Task: estimate the TASK on r2SCAN geometries result for heavily doped ZnTe (F-43m) with 1.56% substitution of Zn by Al ([Al] = 2.8×10²⁰ cm⁻³) (non-SOC calculation, ordered array of charge-neutral dopants, undoped r2SCAN+rVV10 cell parameters) (remark: the same calculation in HSE06 missed its lab check; the sampled k-points may miss some valleys).
Answer: Fermi level position above the VBM 2.992 eV, increase in the optical gap ΔE$_g$,opt 0.411 eV, electron optical effective mass 0.257 mₑ and ω$_p$ (unscreened) 1.22 eV

Task: estimate the r2SCAN meta-GGA result for cubic SrTiO3 (Pm-3m) with Sb on 3.7% of the Ti sites (6.2×10²⁰ cm⁻³) (periodic array of neutral dopants, at the undoped r2SCAN lattice, no spin-orbit coupling) (remark: the same calculation in HSE06 missed its lab check; forms that distort the whole host were lower).
Answer: Fermi level position above the VBM 2.496 eV, electron optical effective mass 0.729 mₑ and ω$_p$ (unscreened) 1.08 eV